DFT results

PET-OMAD-S (machine-learned potential) gives ordered Mo0.5W0.5O2F2 [C2/m] (remark: doubtful: it includes the strain energy of another functional's geometry) an energy of mixing from WO2F2 and MoO2F2 in the Cmcm structure of 5.265 meV/atom.